Calculated properties

LAK on r2SCAN geometries run on low-density amorphous InGaZnO4 (5.53 g/cm³), O atom (bonded to 1 In, 1 Ga and 1 Zn at 1.82 to 2.14 Å), undefected host, quenched structure no. 6 (remark: such values missed their lab check; a learned potential made the glass; the sign means little, as η is near 1) finished: nuclear quadrupole coupling constant C_Q of ¹⁷O = 4.42 MHz